Simulation summary

non-crystalline GaF$_{3}$, reaction Ga* + 3 F* + 2 Hhfac(g) → Ga vacancy + GaF(hfac)2(g) + 2 HF(g) at a top Ga atom (originally bonded to 5 F), 1.39 nm² cell; ωB97M-V//r²SCAN+rVV10 (remark: r2SCAN+rVV10 missed its lab check on which materials etch; one site of one small amorphous model); overall reaction energy per removed atom 1.91 eV
amorphous ZrF4, reaction Zr* + 4 F* + Hacac(g) → Zr vacancy + ZrF3(acac)(g) + HF(g) at a top Zr atom (originally bonded to 6 F), 1.39 nm² cell; ωB97M-V//r²SCAN+rVV10 (remark: r2SCAN+rVV10 missed its lab check on which materials etch; one site of one small amorphous model); overall reaction energy per removed atom 2.67 eV
α-AlF$_{3}$(01$\bar{1}$2) with one extra AlF$_{3}$ formula unit, reaction Al* + 3 F* + 2 HBr(g) → AlFBr2(g) + 2 HF(g) at the added Al atom (originally bonded to 5 F), 1.92 nm² cell; r²SCAN+rVV10 (remark: this method missed its lab check on which materials etch); overall reaction energy per removed atom 3.95 eV
LaCl3(10-10), reaction La* + 3 Cl* + Hhfac(g) → La vacancy + LaCl2(hfac)(g) + HCl(g) at a top La atom (originally bonded to 8 Cl), 1.96 nm² cell; r²SCAN+rVV10 (remark: this method missed its lab check on which materials etch); overall reaction energy per removed atom 4.36 eV
LaF$_{3}$ in its bulk form in P-3c1, etch reaction LaF3(s) + CH3CN(g) → LaF3(CH3CN)(g); HSE06-D3(BJ)//r²SCAN+rVV10 (remark: only r2SCAN+rVV10 has a lab check's verdict); overall reaction energy per removed atom 3.49 eV
HfF$_{4}$(100), reaction Hf* + 4 F* + 2 H(Me2amd)(g) → Hf vacancy + HfF2(Me2amd)2(g) + 2 HF(g) (Me2amd = N,N'-dimethylacetamidinate) at a top Hf atom (originally bonded to 6 F), 1.52 nm² cell; r²SCAN+rVV10 (remark: this method missed its lab check on which materials etch); overall reaction energy per removed atom 4.29 eV
am-Al$_{2}$O$_{3}$ with 7.2 F per nm² of surface, reaction Al* + 3 F* + CH3OH(g) → Al vacancy + AlF2(OCH3)(g) + HF(g) at a top Al atom (originally bonded to 2 O and 2 F), 1.11 nm² cell; r²SCAN+rVV10 (remark: this method missed its lab check on which materials etch; one patch of a glass that a learned potential made; the surface is metastable, as it has a lower form); overall reaction energy per removed atom 3.81 eV
fluorinated bixbyite Y2O3(111), with 3.1 F per nm², reaction Y* + 3 F* + Hacac(g) → Y vacancy + YF2(acac)(g) + HF(g) at a top Y atom (originally bonded to 3 O and 3 F), 1.94 nm² cell; HSE06-D3(BJ)//r²SCAN+rVV10 (remark: r2SCAN+rVV10 missed its lab check on which materials etch); overall reaction energy per removed atom 7.68 eV
MgCl$_{2}$ in its bulk form in R-3m, etch reaction MgCl2(s) + Hacac(g) → MgCl(acac)(g) + HCl(g); ωB97M-V//r²SCAN+rVV10 (remark: only r2SCAN+rVV10 has a lab check's verdict); overall reaction energy per removed atom 1.99 eV
fluorinated m-HfO$_{2}$($\bar{1}$11) with 18.3 F/nm², reaction Hf* + 4 F* + 2 CH3OH(g) → Hf vacancy + HfF2(OCH3)2(g) + 2 HF(g) at a top Hf atom (originally bonded to already come out onto the surface, 6.3 Å from its site, and has 6 F), in a rebuilt form of the surface, 1.31 nm² cell; RPBE//r²SCAN+rVV10 (remark: r2SCAN+rVV10 missed its lab check on which materials etch; the surface has many rebuilt forms, and lower ones may exist; the surface is metastable, as it has a lower form); overall reaction energy per removed atom 1.95 eV
NiF$_{2}$ in its bulk form in P42/mnm, etch reaction NiF2(s) + CH4(g) → NiF(CH3)(g) + HF(g); r²SCAN+rVV10; overall reaction energy per removed atom 4.83 eV
clean MgO(100), reaction Mg* + 2 HCOOH(g) → Mg vacancy holding 2 H + Mg(HCOO)2(g) at a top Mg atom (originally bonded to 5 O), 1.41 nm² cell; rev-vdW-DF2//r²SCAN+rVV10 (remark: r2SCAN+rVV10 missed its lab check on which materials etch); overall reaction energy per removed atom 0.59 eV
fluorinated β-Ga$_{2}$O$_{3}$(010), θ(F) = 11.6 nm⁻², reaction Ga* + 3 F* + 3 Si(CH3)3(OCH3)(g) → Ga vacancy + Ga(OCH3)3(g) + 3 SiF(CH3)3(g) at a top Ga atom (originally bonded to 3 F and 2 O), 1.37 nm² cell; rev-vdW-DF2//r²SCAN+rVV10 (remark: r2SCAN+rVV10 missed its lab check on which materials etch; the surface is metastable, as it has a lower form); overall reaction energy per removed atom 3.21 eV
am-HfO$_{2}$ with 6.7 F per nm² of surface, reaction Hf* + 4 F* + 3 SiCl4(g) → Hf vacancy + HfFCl3(g) + 3 SiFCl3(g) at a top Hf atom (originally bonded to 5 F and 1 O), 1.19 nm² cell; rev-vdW-DF2//r²SCAN+rVV10 (remark: r2SCAN+rVV10 missed its lab check on which materials etch; one patch of a glass that a learned potential made; the surface is metastable, as it has a lower form); overall reaction energy per removed atom 2.60 eV
MgF$_{2}$ in its bulk form in P42/mnm, etch reaction MgF2(s) + CH3OH(g) → MgF(OCH3)(g) + HF(g); ωB97M-V//r²SCAN+rVV10 (remark: only r2SCAN+rVV10 has a lab check's verdict); overall reaction energy per removed atom 4.83 eV
NiCl$_{2}$ in its bulk form in R-3m, etch reaction NiCl2(s) + NH3(g) → NiCl2(NH3)(g); RPBE//r²SCAN+rVV10 (remark: only r2SCAN+rVV10 has a lab check's verdict); overall reaction energy per removed atom 0.04 eV